DFT results

- clean (110) facet of RuO2, ordered monolayer of the thiol C4H10S (R-SH → RS* + H*, R = butyl, H* on a surface anion), 3.4 molecules per square nanometre, with 2 in the computational cell: rev-vdW-DF2 (remark: not checked against measurements; r2SCAN+rVV10's magnetism here may be an artefact) work function of the surface without the monolayer 5.68 eV
- bare NiAl(110), ordered monolayer of the thiol C11H25NS (R-SH → RS* + ½ H2, R = 11-aminoundecyl), 4.33 molecules per nm², 1 per cell: optB88-vdW on rev-vdW-DF2 geometries (remark: not checked against measurements; noisy by about 0.05 eV) work function of the surface without the monolayer 4.92 eV
- clean Ta(110), ordered monolayer of the carboxylic acid C7HF5O2 (R-COOH → RCOO* + ½ H2, R = pentafluorophenyl), 3.72 molecules per square nanometre, with 2 in the computational cell: optB88-vdW on rev-vdW-DF2 geometries (remark: not checked against measurements; noisy by about 0.05 eV) work function of the surface without the monolayer 4.99 eV
- bare θ-TaN(0001), ending in Ta, ordered monolayer of the phosphonic acid C18H39O3P (R-PO(OH)2 → RPO3H* + ½ H2, R = octadecyl), 4.48 molecules per nm², 1 per cell: r²SCAN+rVV10 on rev-vdW-DF2 geometries (remark: not checked against measurements) work function of the surface without the monolayer 5.25 eV
- clean (110) facet of RuAl, ordered monolayer of the carboxylic acid C11H5F17O2 (R-COOH → RCOO* + ½ H2, R = 1H,1H,2H,2H-perfluorodecyl), 2.28 molecules per square nanometre, with 2 in the computational cell: optB88-vdW on rev-vdW-DF2 geometries (remark: not checked against measurements; r2SCAN+rVV10's magnetism here may be an artefact; noisy by about 0.05 eV) work function of the surface without the monolayer 4.93 eV
- bare Mo(110), ordered monolayer of the carboxylic acid C7H5F9O2 (R-COOH → RCOO* + ½ H2, R = 1H,1H,2H,2H-perfluorohexyl), 2.86 molecules per nm², 1 per cell: BEEF-vdW on rev-vdW-DF2 geometries (remark: not checked against measurements) work function of the surface without the monolayer 4.79 eV
- clean Ru(0001), ordered monolayer of the phosphonic acid C12H27O3P (R-PO(OH)2 → RPO3H* + ½ H2, R = dodecyl), 3.17 molecules per square nanometre, with 1 in the computational cell: optB88-vdW on rev-vdW-DF2 geometries (remark: not checked against measurements; noisy by about 0.05 eV) work function of the surface without the monolayer 5.32 eV
- clean Ir(111), ordered monolayer of the thiol C11H24S (R-SH → RS* + ½ H2, R = undecyl), 4.49 molecules per square nanometre, with 2 in the computational cell: rev-vdW-DF2 (remark: not checked against measurements) work function of the surface without the monolayer 5.78 eV
- bare tetragonal W2N(001), of the β-Mo2N type, ordered monolayer of the carboxylic acid C19H38O2 (R-COOH → RCOO* + ½ H2, R = octadecyl), 5.46 molecules per nm², 1 per cell: rev-vdW-DF2 (remark: not checked against measurements) work function of the surface without the monolayer 4.23 eV
- clean Ti(0001), ordered monolayer of the amine C10H6F17N (R-NH2 → RNH2*, R = 1H,1H,2H,2H-perfluorodecyl), 3.37 molecules per square nanometre, with 1 in the computational cell: optB88-vdW on rev-vdW-DF2 geometries (remark: not checked against measurements; r2SCAN+rVV10's magnetism here may be an artefact; noisy by about 0.05 eV) work function of the surface without the monolayer 4.58 eV
- clean Ni(111), ordered monolayer of the phosphonic acid C18H39O3P (R-PO(OH)2 → RPO3* + H2, R = octadecyl), 3.21 molecules per square nanometre, with 1 in the computational cell: optB88-vdW on rev-vdW-DF2 geometries (remark: not checked against measurements; noisy by about 0.05 eV) work function of the surface without the monolayer 5.39 eV
- bare Al(111), ordered monolayer of the alcohol C18H38O (R-OH → RO* + ½ H2, R = octadecyl), 4.84 molecules per nm², 1 per cell: BEEF-vdW on rev-vdW-DF2 geometries (remark: not checked against measurements) work function of the surface without the monolayer 4.32 eV
- clean Pt(111), ordered monolayer of the phosphonic acid C4H11O3P (R-PO(OH)2 → RPO3H* + ½ H2, R = butyl), 3.75 molecules per square nanometre, with 1 in the computational cell: optB88-vdW on rev-vdW-DF2 geometries (remark: not checked against measurements; noisy by about 0.05 eV) work function of the surface without the monolayer 6.00 eV
- clean (100) facet of TiN, ordered monolayer of the thiol C12H23F3S (R-SH → RS* + ½ H2, R = 12,12,12-trifluorododecyl), 3.2 molecules per square nanometre, with 2 in the computational cell: optB88-vdW on rev-vdW-DF2 geometries (remark: not checked against measurements; noisy by about 0.05 eV) work function of the surface without the monolayer 3.19 eV
- clean Au(111), ordered monolayer of the sulfonic acid C10H5F17O3S (R-SO3H → RSO3* + ½ H2, R = 1H,1H,2H,2H-perfluorodecyl), 3.43 molecules per square nanometre, with 1 in the computational cell: optB88-vdW on rev-vdW-DF2 geometries (remark: not checked against measurements; noisy by about 0.05 eV; without the herringbone reconstruction) work function of the surface without the monolayer 5.49 eV
- bare CoSi2(111), ending in a Si-Co-Si trilayer, ordered monolayer of the phosphonic acid C4H11O3P (R-PO(OH)2 → RPO3H* + ½ H2, R = butyl), 4.1 molecules per nm², 2 per cell: rev-vdW-DF2 (remark: not checked against measurements) work function of the surface without the monolayer 5.32 eV